Computed values

the reaction CC(O)CCHO* → CC(O)CCO* + H* on Ir(100); harmonic transition-state theory on RPBE//rev-vdW-DF2; log10(k$_{f}$/s⁻¹) at 200 °C 4.8; log10(k$_{f}$/s⁻¹) at 300 °C 6.4; log10(k$_{f}$/s⁻¹) at 400 °C 7.5; log10 k$_{b}$ (s⁻¹ per site, unit coverages) at 300 °C 3.3
amorphous In-Ga-O with In:Ga = 1:5, O atom (bonded to 3 Ga; to 1 In and 3 Ga without the defect; 2.79 Å from the defect) at an O vacancy holding two H (charge +2; as one H on metal and a hydroxyl; the missing O was bonded to 3 Ga; nearest metals Ga at 1.8 Å, Ga at 2.1 Å, Ga at 2.1 Å, Ga at 3.1 Å and Ga at 3.6 Å); LAK on r²SCAN geometries (remark: such values missed their lab check; a learned potential made the glass); nuclear quadrupole coupling constant C_Q of ¹⁷O 5.14 MHz
Ag solute at the Σ9(114)[1$\bar{1}$0] STGB in fcc Rh, Rh substitutional site, 1.1 Å off the boundary plane, 1 solute/1.23 nm²; r2SCAN meta-GGA (remark: this method missed its lab check); energy change on moving the solute from a substitutional site in bulk Rh to the segregation site -0.24 eV
orthorhombic ZrSi$_{2}$ in #63, Sn incorporated on the Zr sublattice (Sn$_\text{Zr}$); PBEsol on r²SCAN geometries (remark: not checked against measurements); heat of solution of tin (references: bulk Sn and bulk Zr) 5.11 eV
gas-phase formation of SnClF$_{3}$ and HCl from SnCl$_{2}$F$_{2}$ and HF by protonolysis; PBE0-D3(BJ)//ωB97X-D3(BJ); enthalpy change of the reaction at 298 K 39.0 kJ mol⁻¹
Cr at the coincidence interface of Rh(111) with β-Si3N4(0001), one solute atom per 1.56 nm², matched at 25:3 surface cells, rotated by 30°, Si3N4 strained by 2% and 2%; RPBE (remark: the same calculation in r2SCAN missed its lab check; an idealized interface, with no sites tried inside the Si3N4; the fracture surfaces are metastable); change in ideal work of separation per segregant atom, Rice-Wang thermodynamic model, segregant on the Rh fracture surface (negative if embrittling) -0.02 eV
gas-phase formation of Ga(CH$_{3}$S)F$_{2}$ and HF from GaF$_{3}$ and CH$_{3}$SH by protonolysis; PBE0-D3(BJ)//ωB97X-D3(BJ); enthalpy change of the reaction at 298 K -23.9 kJ mol⁻¹
monoclinic InGaZnO$_{4}$ in #10, O–W complex (O$_\text{i}$–W$_\text{In}$), cation-ordered model, 6-fold O-coordinated In site, mean neighbour distance 2.19 Å, spin moment 0 μB at charge +3 and 1 μB at charge +2, higher-energy local minimum at charge +2; r2SCAN meta-GGA (remark: one charge is never the lowest (negative U); from an extrapolated curve; such values missed their lab check); reorganization energy in charge state +2, from the optimized geometry of charge state +3 0.83 eV; S (q = +2, from the q = +3 geometry) 35
an N dangling bond (backed by two Si) near the interface of Si3N4 on the polar faces of Al0.25Ga0.75N, 4.8 Å into the amorphous Si3N4 from interface 2, the N face, (000-1), of Al0.25Ga0.75N against Si3N4, total charge 0, reaction: N-H + H′2 → N-H′ + HH′; r2SCAN meta-GGA (remark: one path at one site in one model; more than one step, with one saddle converged; HSE06 and r2SCAN have different tops; only H's modes are counted; not checked against measurements); ΔZPE of the forward barrier for H -0.083 eV; ΔE$_{ZPE}$‡ (forward, D) -0.059 eV; ZPE correction to the reverse activation energy (H) -0.084 eV; ΔE$_{ZPE}$,rev (D) -0.059 eV; zero-point energy of the products minus that of the reactants, with hydrogen 0.001 eV; zero-point vibrational energy (ZPVE) correction to the energy of reaction, deuterium case 0.000 eV
amorphous In-Ga-Zn oxide (In:Ga:Zn = 2:1:3), In atom (with a share of the trapped electrons; neighbours O at 2.09, 2.22, 2.26, 2.45 and 2.47 Å; nearest metal Zn at 2.65 Å; 5.4 Å from the defect) at an O vacancy holding one H (charge -1; as H on metal; the missing O was bonded to 1 Ga and 3 Zn; nearest metals Ga at 1.8 Å, Zn at 1.9 Å, Zn at 2.5 Å, Zn at 2.9 Å and Zn at 3.3 Å); HSE06 ΔSCF on r²SCAN geometries (remark: not checked against measurements; a learned potential made the glass; it may ionize in a larger cell; metals trap two of the electrons, and in HSE06 such forms are almost never as stable as charge +1; without the cell's charged background, about 0.2 eV higher per unit of positive charge); indium 3d core-level binding energy minus its mean value in the film without defects -1.33 eV
4-layer GaS with AbbA CaaC AbbA BccB stacking, stacking written from the bottom layer up, anion sites capitalized; rev-vdW-DF2 with spin-orbit coupling (remark: not checked against measurements); highest valence-band energy minus the top-side vacuum energy, at 0.07 of the way from the Γ point to the K point -5.936 eV; layer-projected weight of the valence band maximum (VBM) on layer 1 from the bottom 13 %; layer-projected weight of the valence band maximum (VBM) on layer 2 from the bottom 35 %; layer-projected weight of the valence band maximum (VBM) on layer 3 from the bottom 37 %; layer-projected weight of the valence band maximum (VBM) on layer 4 from the bottom 15 %; Γ-point CB edge position vs. top vacuum level -4.187 eV
clean wurtzite ZnO(10$\bar{1}$0) slab, ordered monolayer of the amine C4H11N (R-NH2 → RNH2*, R = butyl), Γ = 3.98 molecules nm⁻², 2/cell; rev-vdW-DF2 (remark: this kind of calculation missed its lab check); d$_{SAM}$ (top uncoated-surface atom to top adsorbate atom, excl. H) 4.7 Å
amorphous La2Si2O7, one triplet O2 molecule, at one cell's bottleneck, centred 1.75 Å from the nearest atom of the undisturbed glass, closest contact O to O 2.45 Å, at the transition state; r²SCAN+rVV10 (remark: a learned potential made the glass; bonds of the glass change; the search can miss sites where the gas takes an electron or reacts; the barrier is only a lower bound for its path; a lower path may be missing); atoms-in-molecules (AIM) net molecular charge -0.20 e; on-molecule spin as a fraction of the free-molecule spin (S/S$_{free}$) 0.91; molecular bond length 1.244 Å; maximum atomic displacement of the glass 1.04 Å; strain energy E$_{strain}$ of the host glass 1.07 eV
Hf in P63/mmc, dissolved Na; PBEsol on r²SCAN geometries (remark: the same calculation in r2SCAN missed its lab check on differences between solutes); Q$_{vac}$ (equilibrium, from the most stable site) 3.19 eV
Si$_{2}$H$_{6}$ adsorbed on hydroxylated β-Ga$_{2}$O$_{3}$(010) with 5.8 terminal OH and 5.8 bridging OH per nm², adsorbed without dissociation, 0.73/nm²; r²SCAN+rVV10 (remark: not checked against measurements); adsorbate binding energy E$_{b}$ (more negative = stronger binding) -0.50 eV
4H-SiC in P63mc, Al on Si's site next to F on C's site, 4H polytype, charge +1, spin 1/2, on the hexagonal site of Si and the quasi-cubic site of C, about Cs symmetry, nucleus: C with 4 Si at 1.83 to 1.90 Å, 1.83 Å from the atom with the most spin, mean of 2 alike; DD-PBE0 on HSE06 geometries (remark: this charge is never the stable one); A$_{iso}$(¹³C) 6.19 MHz; axial component b of the carbon-13 hyperfine tensor (A∥ = a + 2b) 2.56 MHz; spin density integrated over the atom's Voronoi cell 0.028 electrons
reactant complex for gas-phase abstraction from Al(CH$_{3}$)$_{3}$ by CF$_{3}$ to give Al(CH$_{2}$)(CH$_{3}$)$_{2}$ and CHF$_{3}$, doublet state; ωB97M-V//ωB97X-D3(BJ) (remark: not checked against measurements); enthalpy relative to the separated reactants at 298 K -14.0 kJ mol⁻¹
OH-terminated α-cristobalite SiO$_{2}$(101) with 4.9 single Si-OH groups per nm², band of the Si-O stretch of O bonded to B and Si (mixed with the bend of OH bonded to Si; motion of the slab's own bonds; one mode per cell) at the reacting site after the step O-H* + BCl3 → O-BCl2* + HCl, A$_{cell}$ = 1.6 nm²; DFT (PBEsol) (remark: such values missed their lab check in r2SCAN+rVV10; the product may have lower forms); harmonic frequency ω 879 1/cm
MgZnO2 in Pmc21, interstitial Ru, an ordered alloy, with the pure elements as reservoirs; r²SCAN with HSE06 band edges (remark: a lower state may be missing; an unsure finite-size correction; not checked against measurements); defect formation energy at mid-gap 4.14 eV; energetically most favorable charge state, Fermi level halfway between VBM and CBM 2 e
amorphous In-Ga-Zn oxide (In:Ga:Zn = 1:2:1), O atom (bonded to 1 Ga and 2 Zn; 2.69 Å from the defect) at an O vacancy holding two H (charge 0; as two H on metals; the missing O was bonded to 1 In, 1 Ga and 1 Zn; nearest metals Zn at 1.8 Å, Ga at 2.1 Å, In at 2.6 Å, Ga at 3.1 Å and Ga at 3.2 Å); LAK on r²SCAN geometries (remark: such values missed their lab check; a learned potential made the glass); nuclear quadrupole coupling constant C_Q of ¹⁷O 5.47 MHz
GaN, Mg–Fe complex (Mg$_\text{Ga}$–Fe$_\text{Ga}$), charge 0, spin 2, about Cs symmetry, nucleus: N with 1 Fe at 1.93 Å and 3 Ga at 1.96 to 1.98 Å, 1.93 Å from the atom with the most spin; HSE06 hybrid DFT; smallest-magnitude principal value of the ¹⁴N hyperfine tensor 3.85 MHz; ¹⁴N principal hyperfine coupling constant (middle by magnitude) 5.79 MHz; largest-magnitude principal value of the ¹⁴N hyperfine tensor 9.06 MHz; part of the ¹⁴N hyperfine constant a$_{iso}$ due to core-electron spin polarization -1.62 MHz
gaseous Ru(EtCp)2, name: bis(ethylcyclopentadienyl)ruthenium; G0W0@ωB97X-D3(BJ)//ωB97X-D3(BJ) (remark: not checked against measurements); negative of the energy of occupied level 13 relative to vacuum, counted from the highest, degenerate levels grouped 13.9 eV; negative of the energy of occupied level 14 relative to vacuum, counted from the highest, degenerate levels grouped 14.5 eV; negative of the energy of occupied level 15 relative to vacuum, counted from the highest, degenerate levels grouped 15.1 eV; negative of the energy of occupied level 16 relative to vacuum, counted from the highest, degenerate levels grouped 15.6 eV; negative of the energy of occupied level 17 relative to vacuum, counted from the highest, degenerate levels grouped 16.6 eV; negative of the energy of occupied level 18 relative to vacuum, counted from the highest, degenerate levels grouped 17.5 eV
dissociation of adsorbed Mo(OH)Cl$_{4}$ into adsorbed MoCl$_{4}$ and OH on the Si-terminated Mo$_{5}$Si$_{3}$(110) surface; rev-vdW-DF2 (remark: this method puts whole depositions too far uphill; a bond is so stretched that an adsorbate may be little more than its pieces); ΔE$_{rxn}$ (species adsorbed separately) -0.46 eV
Si$_{2}$N$_{2}$O (amorphous, surface groups per nm²: 1.7 NH$_{2}$, 3.4 OH, 3.4 NH), etch step (*N)(*O)2Si(OH) + H2O(g) → (*N)(*O)Si(OH)2 + *OH (H2O breaking the Si-O back bond, with a neighbouring group of the surface as the proton's relay), reaction site: Si, initial bonds to O: 1.62, 1.63 and 1.63 Å, to N: 1.71 Å, bond broken: 1.63 Å, cell area: 1.18 nm²; r²SCAN+rVV10 (remark: its edge-sharing tetrahedra may be unusually reactive; one patch of a glass that a learned potential made; one site of one small amorphous model; the surface is metastable, as it has a lower form); zero-point energy correction to the reaction energy relative to the separated reactants 0.12 eV
RuSi in Pm-3m, in uniaxial strain normal to (111), lateral lattice held; r2SCAN meta-GGA; stored elastic energy at 1.2% elongation 2.0 meV/atom; stored elastic energy at 3% elongation 12.0 meV/atom; stored elastic energy at 6% elongation 44.5 meV/atom
amorphous In-Ga-Zn-O (In:Ga:Zn = 1:1:2), O atom (neighbours Ga at 1.79 Å (which has 4 O), Ga at 1.80 Å (4 O)), defect-free quenched configuration #7, spectral broadening 1 eV, measured ZnO peak used as the energy calibration standard; r²SCAN with a full core hole (remark: such values missed their lab check; a learned potential made the glass); O K-edge onset energy (σ = 0.25 Mb) 531.75 eV; O K-edge XAS centroid (528–548 eV) 538.34 eV; location of the 1st of 2 maxima in the O K-edge absorption cross-section 534.6 eV; O K-edge absorption peak energy (2nd of 2 peaks) 544.3 eV
a parallel bilayer of Bi2SeTe2 midway between AbCaB CaBcA and AbCaB AbCaB stacking, sites lettered from the bottom, anions in capitals; DFT-LDA (remark: not checked against measurements); energy relative to AbCaB CaBcA stacking 65.54 meV per unit cell; spacing of the atomic planes bounding the van der Waals gap 2.999 Å
HfSiO4 in I41/amd, La on Hf's site next to Si on Hf's site, charge -2, spin 1/2, about C1 symmetry, nucleus: La with 8 O at 2.29 to 2.46 Å, part of the defect, 3.29 Å from the atom with the most spin; PBEsol on HSE06 geometries; spin density integrated over the atom's Voronoi cell 0.004 electrons
the gas-phase reaction W(CO)5(CNMe) → W(CO)5 + CNMe, CNMe: methyl isocyanide; a collision-limit estimate on CCSD(T)//PBE0-D3(BJ) (remark: not checked against measurements); upper-bound log10 k(p→∞) at 200 °C, with k in s⁻¹ -5.0; upper-bound log10 k(p→∞) at 300 °C, with k in s⁻¹ -1.0; upper-bound log10 k(p→∞) at 400 °C, with k in s⁻¹ 1.8
rupture of the Si–Si bond in Si(SiH$_{3}$)$_{2}$F-SiH$_{3}$ (a cluster representing silicon) on acid hydrolysis with H$_{3}$O⁺ in aqueous medium, 3 extra explicit H2O, [etchant] = 1 M, associative pathway; LC-ωPBE-D3(BJ)/SMD//B3LYP-D4 (remark: this method missed its lab check; probably too high, as the hydronium must stay beside the bond); G(reactant complex) − G(separated reactants) at 25 °C 36.8 kJ mol⁻¹; relative Gibbs energy of TS2 at 25 °C (Si-Si bond cleavage and 2 H transfers, separated reactants = 0) 177.4 kJ mol⁻¹; Gibbs energy ΔG of the post-reactive complex relative to the reactants at infinite separation (25 °C) -35.5 kJ mol⁻¹
clean Pt(111) single-crystal surface, ordered monolayer of the phosphonic acid C11H25O4P (R-PO(OH)2 → RPO3H* + ½ H2, R = 11-hydroxyundecyl), Γ = 4.28 molecules nm⁻², 2/cell; BEEF-vdW on rev-vdW-DF2 geometries (remark: not checked against measurements); per-molecule reaction energy ΔE$_{r}$ (from the uncoated surface and gaseous reactant, ΔE$_{r}$ < 0 favorable) -1.10 eV; Φ$_{bare}$ 5.92 eV
CH$_{3}$ adsorbed on Al-terminated θ-CuAl$_{2}$(001) precovered with 2.2 hfac per nm², 1.83 nm² cell, hfac: hexafluoroacetylacetonate; optB88-vdW//rev-vdW-DF2 (remark: the same calculation in rev-vdW-DF2 missed its lab check on clean surfaces; the surface itself rearranges; the layer rearranges into a lower form than its reference; the search may have missed a lower arrangement of the layer; the clean surface's cell may differ in width); weakening of adsorption relative to the clean surface (positive if weaker) 0.01 eV